DFT results

ScNiCuIn (F-43m, no. 216) | DFT-r2SCAN | 3d orbital population per Sc atom (occupied states): 2.0 | barycentre of the filled part of the Sc 3d band referenced to the Fermi energy: -2.19 eV | 3d orbital population per Ni atom (occupied states): 8.9 | barycentre of the filled part of the Ni 3d band referenced to the Fermi energy: -1.68 eV | 3d orbital population per Cu atom (occupied states): 9.7 | barycentre of the filled part of the Cu 3d band referenced to the Fermi energy: -3.42 eV
MoPd2Ge3 (Pmc21) | DFT-r2SCAN | 4p orbital population per Ge atom (occupied states): 2.6 | barycentre of the filled part of the Ge 4p band referenced to the Fermi energy: -3.81 eV
C7H7IO2 (P21) | r²SCAN+rVV10 | 2p orbital population per C atom (occupied states): 2.7 | C 2p-band center vs. VBM (occupied states): -4.87 eV | 1s orbital population per H atom (occupied states): 0.7 | H 1s-band center vs. VBM (occupied states): -4.89 eV | 2p orbital population per O atom (occupied states): 4.6 | O 2p-band center vs. VBM (occupied states): -3.29 eV
La2Ir4ZnSb3 (P-4m2, no. 115) | DFT-r2SCAN | 5d orbital population per La atom (occupied states): 2.2 | barycentre of the filled part of the La 5d band referenced to the Fermi energy: -2.82 eV | 4f orbital population per La atom (occupied states): 0.2 | barycentre of the filled part of the La 4f band referenced to the Fermi energy: -1.95 eV | 5d orbital population per Ir atom (occupied states): 8.2 | barycentre of the filled part of the Ir 5d band referenced to the Fermi energy: -2.95 eV
VIr3In2 (P4/mmm) | DFT-r2SCAN | 5p orbital population per In atom (occupied states): 2.2 | barycentre of the filled part of the In 5p band referenced to the Fermi energy: -4.64 eV
V6Mn5Ir (Immm, no. 71) | DFT-r2SCAN | 3d orbital population per V atom (occupied states): 3.9 | barycentre of the filled part of the V 3d band referenced to the Fermi energy: -2.10 eV | 3d orbital population per Mn atom (occupied states): 5.8 | barycentre of the filled part of the Mn 3d band referenced to the Fermi energy: -2.63 eV | 5d orbital population per Ir atom (occupied states): 7.9 | barycentre of the filled part of the Ir 5d band referenced to the Fermi energy: -4.22 eV
C2H8N2O3Pt (P212121, no. 19) | r²SCAN+rVV10 | 2p orbital population per N atom (occupied states): 4.3 | N 2p-band center vs. VBM (occupied states): -6.75 eV | 1s orbital population per H atom (occupied states): 0.5 | H 1s-band center vs. VBM (occupied states): -7.06 eV | 5d orbital population per Pt atom (occupied states): 8.5 | Pt 5d-band center vs. VBM (occupied states): -1.53 eV
ErFeC2 (Amm2, no. 38) | DFT-r2SCAN | 5d orbital population per Er atom (occupied states): 2.0 | barycentre of the filled part of the Er 5d band referenced to the Fermi energy: -4.01 eV | 3d orbital population per Fe atom (occupied states): 6.6 | barycentre of the filled part of the Fe 3d band referenced to the Fermi energy: -2.67 eV | 2p orbital population per C atom (occupied states): 3.3 | barycentre of the filled part of the C 2p band referenced to the Fermi energy: -5.24 eV